First-principles data

Q: What does HSE06@PBE give for GeSi<sub>5</sub>C<sub>5</sub>Sn (P3)?
A: The calculated band gap E<sub>g</sub> is 2.6 eV.

Q: What does DFT-PBE give for In<sub>5</sub>AlN<sub>4</sub>P<sub>2</sub> (Cm) (+2.4% uniaxial strain along [100])?
A: The calculated band gap E<sub>g</sub> is 0.0 eV.